DFT results

| compound | space group | system | theory | remark | result |
|---|---|---|---|---|---|
| rutile SnO2 | P42/mnm | Pt on Sn's site, in its lowest form at each charge | HSE | the supercell may bias an open shell's anisotropy; not checked against measurements | ∂E^f/∂ε_biax, (001) plane, tensile ε > 0, q = +1, E_F = VBM 112 meV/%; first derivative of the defect formation energy with respect to tensile strain, [100] uniaxial stress, q = +1, Fermi level pinned at the top of the valence band 23 meV/% |
| monoclinic hafnia | - | lutetium–tantalum defect pair (Lu_Hf–Ta_Hf), most favourable atomic arrangement for each defect charge | HSE | the supercell may bias an open shell's anisotropy; not checked against measurements | ∂E^f/∂ε_biax, (001) plane, tensile ε > 0, q = +1, E_F = VBM -27 meV/%; first derivative of the defect formation energy with respect to tensile strain, [100] uniaxial stress, q = +1, Fermi level pinned at the top of the valence band -3 meV/% |
| alpha-aluminum oxide | #167 | chlorine–hafnium defect pair (Cl_O–Hf_Al), most favourable atomic arrangement for each defect charge | DD-r2SCAN | the supercell may bias an open shell's anisotropy; not checked against measurements | ∂E^f/∂ε_biax, (001) plane, tensile ε > 0, q = +1, E_F = VBM -567 meV/%; minimum ∂E_form/∂ε over orientations, uniaxial tension along [100] with lateral relaxation, charge state +1, Fermi level at E_v -228 meV/%; formation energy change per unit tensile strain under [100] uniaxial stress, highest value over orientations, q = +1, E_F at the valence band maximum -179 meV/% |
| MgO | Fm-3m | Li on Mg's site next to Li on Mg's site, in its lowest form at each charge | HSE | the supercell may bias an open shell's anisotropy; not checked against measurements | min. slope of formation energy vs. (001) biaxial tensile strain across orientational variants of the defect, charge 0 -43 meV/%; largest (most positive or least negative) strain derivative of the formation energy among defect orientations, (001) biaxial tension, q = 0 -3 meV/%; dE_f/dε for uniaxial stress ∥ [110] (ε > 0 in tension, q = 0, min. over orientations) -74 meV/%; dE_f/dε for uniaxial stress ∥ [110] (ε > 0 in tension, q = 0, max. over orientations) 33 meV/% |
| monoclinic gallium(III) oxide | - | hafnium–magnesium defect pair (Hf_Ga–Mg_Ga), most favourable atomic arrangement for each defect charge | HSE | the supercell may bias an open shell's anisotropy; not checked against measurements | ∂E^f/∂ε_biax, (001) plane, tensile ε > 0, q = +1, E_F = VBM -182 meV/%; first derivative of the defect formation energy with respect to tensile strain, [100] uniaxial stress, q = +1, Fermi level pinned at the top of the valence band -40 meV/% |